a Ga dangling bond (backed by three N) with added H near the interface of SiO2 on the polar faces of GaN, 0.7 Å into the GaN from interface 1, the Ga face, (0001), of GaN against SiO2 / HSE06 (remark: one site in one model; the passivant doesn't stay bonded at the defect; the defect moves or rebonds away from this site; this method missed its lab check) / A_iso(69Ga) of the atom with the highest spin population, q = +1 2113.9 MHz